Calculated properties

r²SCAN+rVV10 run on BAsO3Se (R3) finished: energy of formation = -1.40 eV per atom
r2SCAN run on Ge3MoN3 (P-6m2) finished: energy of formation = -0.15 eV per atom
r²SCAN+rVV10 run on CoFeC2N6H12S4 (P1) finished: energy of formation = -0.34 eV per atom
r2SCAN run on Mn2Co4GeP (I41/amd) finished: energy of formation = -0.32 eV per atom
r²SCAN+rVV10 run on SrC3 (C2/m) finished: energy of formation = -0.13 eV per atom
r²SCAN+rVV10 run on Mg5CBi2 (I-4m2) finished: energy of formation = -0.13 eV per atom
r2SCAN run on 2H-BaMnO3 (P63/mmc) finished: energy of formation = -2.62 eV per atom
r²SCAN+rVV10 run on IrPtBr7 (Pnma) finished: energy of formation = -0.35 eV per atom
r2SCAN run on GeS3 (Pna2_1) finished: energy of formation = -0.24 eV per atom
r2SCAN run on Fe3TiAs4 (Pm) finished: energy of formation = -0.30 eV per atom
r2SCAN run on Ba3Pb4Ge2 (P-3m1) finished: energy of formation = -0.59 eV per atom
r²SCAN+U run on InFeZnO4 (P2/m) finished: energy of formation = -1.79 eV per atom
r2SCAN run on TiCaAs2 (R-3m) finished: energy of formation = -1.18 eV per atom
HSE06 run on Al2GeO5 (Pmmn) finished: energy of formation = -2.59 eV per atom
r²SCAN+rVV10 run on CrMgCuTe3 (Pmmm) finished: energy of formation = -0.33 eV per atom
r2SCAN run on BaSrY2S5 (Pnnm) finished: energy of formation = -2.46 eV per atom
r2SCAN run on InBa2F7 (C2/c) finished: energy of formation = -3.64 eV per atom
r2SCAN run on Hg2Mn4Ba3As4 (I4/mmm) finished: energy of formation = -0.87 eV per atom
r²SCAN+U run on Cu5MnO4 (C2/m) finished: energy of formation = -0.89 eV per atom
r²SCANh run on HgTl2O2 (C2/m) finished: energy of formation = -0.53 eV per atom
r²SCAN+rVV10 run on RhVS4 (P4122) finished: energy of formation = -0.70 eV per atom
r²SCAN+U run on CrHoTeO6 (P-31c) finished: energy of formation = -2.42 eV per atom
r2SCAN run on Al2GaCo (C2/m), non-spin-polarized finished: energy of formation = -0.31 eV per atom
r2SCAN run on V2ZnSi3 (P4/mmm) finished: energy of formation = -0.32 eV per atom